* amorphous In-Zn oxide (In:Zn = 1:1), In atom (bonded to 5 O at 2.08 to 2.34 Å), defect-free, quenched sample 7: HSE06 on r2SCAN geometries (remark: such values missed their lab check, which had only other elements; a learned potential made the glass) ¹¹⁵In NMR quadrupolar coupling parameter C_Q -186 MHz
* amorphous phase of In-Ga-Zn-O with 5:1:6 cation stoichiometry, O atom (bonded to 1 In and 3 Zn; to 2 In and 2 Zn without the defect; 2.75 Å from the defect) at interstitial H (charge -1; as a hydroxyl; nearest metals Zn at 2.2 Å, Zn at 2.4 Å, In at 2.5 Å, Zn at 2.7 Å and In at 2.7 Å): LAK on r2SCAN geometries (remark: such values missed their lab check; a learned potential made the glass; it may ionize in a larger cell; metals trap two of the electrons, and in HSE06 such forms are almost never as stable as charge +1) NQCC C_Q for ¹⁷O 1.86 MHz
* amorphous In-Ga-Zn oxide (In:Ga:Zn = 3:1:1), In atom (bonded to 5 O; 2.91 Å from the defect) at an O vacancy holding one H (charge -1; as H on metal; the missing O was bonded to 2 In, 1 Ga and 1 Zn; nearest metals Zn at 2.0 Å, Ga at 2.1 Å, In at 2.3 Å, In at 2.5 Å and In at 3.2 Å): r2SCAN (remark: such values missed their lab check, which had only other elements; a learned potential made the glass; it may ionize in a larger cell; metals trap two of the electrons, and in HSE06 such forms are almost never as stable as charge +1) ¹¹⁵In NMR quadrupolar coupling parameter C_Q -104 MHz, asymmetry parameter of the nuclear quadrupole interaction 0.19
* initially bare GaN(10-10), after replacing 2.0 N per nm² by 3 F each, 0.99 nm² cell: r2SCAN+rVV10 (remark: from a provisional projection) initial mean ICOHP of intact Ga–N backbonds, surface Ga later bonded to 1 added F -5.96 eV, back-bond strength as mean ICOHP after modification, intact Ga–N bonds of surface Ga bonded to 1 added F -5.74 eV
* TaN (space group P-6m2), free-standing 0.72 nm thick (0001) film, 5 atomic layers, both faces Ta-terminated, with 6.7 H atoms/nm² adsorbed in an ordered layer on the top face: r2SCAN (remark: magnetic here, unlike the bulk, perhaps spuriously; not relaxed again in its lowest spin state) H height above the topmost atom of the film 1.00 angstrom, minimum distance between adsorbed H and its nearest Ta neighbor 1.98 angstrom
* threefold-coordinated Si with two Si and one O neighbours and a dangling bond, near the SiO2/Si(001) interface (model 3), 0.7 Å into the Si from interface 2, total charge 0, reaction: Si-H + HF → Si-F + H2: r2SCAN + transition-state theory with a kT/h prefactor (remark: one path at one site in one model; an end point may not be fully relaxed; the path dips below its end; the products have a lower arrangement; not checked against measurements) log10(k_reverse [s⁻¹]) at 125 °C, incl. ZPE -5.2, log10(k_reverse [s⁻¹]) at 400 °C, incl. ZPE 2.4
* short-circuited Mo(110)/Pca2_1-Hf0.5Zr0.5O2(001)/Mo(110) heterostructure, 8 cation planes thick, ordered alloy, bcc Mo strained to fit the film, abrupt single-domain model, polarization counted from cubic fluorite, with Sr in place of all the outermost cations and 1 O removed for each outermost cation at its top interface, polarized away from the top interface: r2SCAN+rVV10 (remark: not checked against measurements) n-type Schottky barrier shift at the top interface with respect to the stoichiometric case 0.66 eV
* BN (space group No. 216), V_N-O_N pair, charge +1, spin 1/2, about Cs symmetry, nucleus: B with 3 N at 1.54 to 1.61 Å and 1 B at 1.93 Å, 1.93 Å from the atom with the most spin: HSE06 (remark: this charge is never the stable one; in a test radical the isotropic part was over 25% off the all-electron value) boron-11 hyperfine tensor eigenvalue closest to zero 74.7 MHz, boron-11 HFC principal value (second largest in magnitude) 78.0 MHz, boron-11 HFC principal value (largest in magnitude) 121 MHz, core-polarization correction to the ¹¹B Fermi-contact hyperfine coupling -16.0 MHz
* α-Al2O3 (space group R-3c), N on O's site next to Zn on Al's site, in its lowest form at each charge: HSE06 (remark: the supercell may bias an open shell's anisotropy; not checked against measurements) dE_f/dε_∥ ((001) biaxial strain, tension positive, charge state -1, EF = E_VBM) -303 meV/%, minimum ∂E_form/∂ε over orientations, uniaxial tension along [100] with lateral relaxation, charge state -1, Fermi level at Ev -108 meV/%, maximum strain derivative of the defect formation energy over orientations, uniaxial tension along [100], charge state -1, Fermi level at the VBM -104 meV/%
* ordered Hf0.5Zr0.5O2 (space group No. 7), Co_Hf, polar orthorhombic phase, Hf and Zr in alternate (001) planes, charge 0, spin 5/2, about C1 symmetry, nucleus: O with 1 Co at 2.09 Å, 1 Hf at 2.10 Å and 2 Zr at 2.12 to 2.23 Å, 2.09 Å from the atom with the most spin: DD-PBE0 on HSE06 geometries (remark: a lower, rearranged state exists) ¹⁷O A_iso -9.78 MHz, ¹⁷O anisotropic hfi parameter (A∥ − a)/2 -4.11 MHz, ¹⁷O quadrupolar coupling constant CQ -1.05 MHz, Voronoi spin population of the atom 0.105 electrons
* α-cristobalite SiO2(101) surface with 4.9 single silanols/nm², etch step (*O)2GeF2 + HF(g) + H2O(g) → (*O)GeF3 + *OH + H2O(g) (HF breaking the Ge-O back bond, with H2O as the proton's relay; once the site has reacted with 1 HF; Ge in place of the reacting Si atom), simulation cell of 1.63 nm²: r2SCAN+rVV10 product Ge-F bond length (new bond) 1.70 angstrom, product O-H bond length (new bond) 0.96 angstrom
* hydrogen transfer to the surface (SiHCl3* → SiCl3* + H*) on Si-terminated C54-TiSi2(111) with an initial Ti adatom density of 17.6 nm⁻², in-plane cell area 1.36 nm²: r2SCAN+rVV10//rev-vdW-DF2 (remark: the same calculation in rev-vdW-DF2 missed its lab check on clean surfaces' barriers; the program warned about an electronic state; no saddle, as the path falls straight to the products; a reactant or product has no intact minimum; further bonds break past the saddle) apparent barrier along the proposed path, referenced to the gas-phase reactant -0.43 eV
* a Si dangling bond (backed by three O) near the interface of SiO2 on Si0.75Ge0.25(001) strained to Si, 3.6 Å into the amorphous SiO2 from interface 2, total charge 0, reaction: Si• + H2S → Si-SH + H: RPBE (remark: one path at one site in one model; no saddle lies above both ends; not checked against measurements) transition-state energy, ETS, with the bare neutral dangling bond and H2S in the gas phase as the energy zero 0.64 eV
* amorphous In-Ga oxide (In:Ga = 1:2), metal atom (of those within 4 Å) whose 1s level changes most at an O vacancy (charge +2): r2SCAN (remark: such values missed their lab check, which had only other elements; a learned potential made the glass; some sites include a lasting rearrangement of the glass) mean magnitude of the ¹¹⁵In quadrupolar coupling constant C_Q over 16 sites where that atom is In 278 MHz, ¹¹⁵In nuclear quadrupole coupling constant C_Q (absolute value, minimum over 16 indium sites) 127 MHz, maximum magnitude of the ¹¹⁵In quadrupolar coupling constant C_Q over 16 In sites 427 MHz, ¹¹⁵In C_Q magnitude std. dev. (1σ, 16 In sites) 88 MHz
* HfO2 (space group No. 29), V_O-Mg_Hf pair, charge +1, spin 1/2, on the O site with 3 Hf at a mean 2.10 Å, about C1 symmetry, nucleus: O with 3 Hf at 2.09 to 2.12 Å, 2.62 Å from the atom with the most spin: HSE06 (remark: this charge is never the stable one; the electron may be partly the host's own) ¹⁷O A_iso -5.47 MHz, ¹⁷O anisotropic hfi parameter (A∥ − a)/2 -5.34 MHz, ¹⁷O quadrupolar coupling constant CQ 1.14 MHz, nuclear quadrupole coupling asymmetry η 0.46, Voronoi spin population of the atom 0.028 electrons, PAW-sphere s spin population of the atom 0.001 electrons
* single F_Al defect 2.9 Å beneath the Al-terminated NiAl(100) surface, optimized geometry has F off its nominal site: BEEF-vdW on rescaled rev-vdW-DF2 geometries (remark: the same calculation in rev-vdW-DF2 missed its lab check on pure metals; the clean slab may be magnetic) substitutional formation energy E_f (μ_F from gaseous HF minus 1/2 H2, μ_Al from bulk solid Al) 2.65 eV
* MoP (space group No. 187), vacancy-assisted Ga migration, replacing molybdenum, with a molybdenum-site vacancy as its partner: RPBE on r2SCAN geometries (remark: not checked against measurements; a structure wasn't relaxed in its final electronic state; activation energies built on it missed their lab check) migration energy in the (001) plane 3.53 eV, Em (3D), upper bound 4.76 eV, highest saddle-point energy for solute jumps, relative to the most stable solute–vacancy pair 3.53 eV
* layered hexagonal (held flat) AlN with Mg on 12.5% of the cation sites and Zr on 12.5% of the cation sites, with the dopants filling adjacent basal planes in turn, Al36Mg6Zr6N48 cell at its equilibrium lattice parameters: LDA (remark: not checked against measurements) a 3.398 angstrom, lattice parameter c 4.168 angstrom
* amorphous In-Ga-Zn oxide (In:Ga:Zn = 2:1:3), O atom (bonded to 2 In and 2 Zn; 3.60 Å from the defect) at interstitial H (charge -1; as H on metal; nearest metals Zn at 1.5 Å, Zn at 1.8 Å, Zn at 1.9 Å, Zn at 2.9 Å and Zn at 3.4 Å): r2SCAN (remark: not checked against measurements; a learned potential made the glass; usually not the lowest form at this charge; includes a lasting rearrangement of the glass; without the cell's charged background, about 0.2 eV higher per unit of positive charge; with the core hole its sign may differ) initial-state oxygen 1s core-electron binding energy minus its mean value in the film without defects -0.06 eV, initial-state oxygen 1s core-electron binding energy minus that of the same atom without the defect -0.65 eV
* hydrogenated amorphous silicon carbonitride (SiCN:H) with 21% H (modelled as Si46N32C26H28), reaction Si-H + H2 → Si-H + H2 of one molecule with one Si-H bond, at one 1.46 Å bond picked as typical, with the attacked Si bonded to 1 H and 3 N, and the leaving H to 1 Si: r2SCAN on r2SCAN+rVV10 geometries (remark: barely checked against measurements; the glass is a bond-switching model; other bonds change too; this glass's gap and easiest reactions may be those of defects; probably about 0.2 eV too low, to judge by coupled cluster on molecules) ΔE‡ (relative to the separated gas molecule and glass) 2.55 eV, transition-state energy above the molecule's lowest state beside the bond 2.35 eV
* O vacancy near the SiO2/Si0.5Ge0.5(001) interface, with Si0.5Ge0.5 strained to Si, 5.7 Å into the amorphous SiO2 from interface 1, total charge 0, reaction: Si-Si + a free H atom → Si• + H-Si, or a bridge of H: HSE06 (remark: one path at one site in one model; not checked against measurements) E_init relative to the isolated neutral site and a free H atom 0.03 eV, transition-state energy relative to the neutral site plus a free H atom 0.07 eV, ΔEFS vs. the neutral site and an isolated H atom -1.69 eV
* cubic BN (F-43m) with a 1.56% C fraction on the B sublattice (1.3×10²¹ cm⁻³), neutral impurities periodically arranged on sites of 3m symmetry, undoped crystal's r2SCAN cell dimensions, no spin-orbit interaction: HSE06 on r2SCAN geometries (remark: not checked against measurements) change in VBM energy due to doping, with the host atom cores as reference 0.053 eV, VBM spectral weight 84 %, carbon character of the valence band edge 0.6 %, valence band edge spin splitting (minority minus majority) 0.050 eV, ΔEC on doping (host-core aligned) 0.003 eV, band-unfolding weight of the CBM state 93 %
* clean MgO(100), ordered monolayer of the phosphonic acid C10H6F17O3P (R-PO(OH)2 → RPO3H* + H*, R = 1H,1H,2H,2H-perfluorodecyl, H* on a surface anion), grafting density 3.25 molecules/nm², 2 per simulation cell: optB88-vdW on rev-vdW-DF2 geometries (remark: this kind of calculation missed its lab check; such changes were mostly too negative) work function change upon coating (vacuum level shift, no band bending) 2.63 eV
* CH3CH2CH3 adsorbed on Ti5Si3(0001) exposing both Si and Ti atoms: detailed balance with unit sticking on r2SCAN+rVV10//rev-vdW-DF2 (remark: the same calculation in rev-vdW-DF2 missed its lab check on binding energies; run without spin, with rev-vdW-DF2's change with spin added; the program warned about an electronic state) log10(k_des/s⁻¹) at 200 °C 11.0, log10(k_des/s⁻¹) at 300 °C 11.8, log10(k_des/s⁻¹) at 400 °C 12.4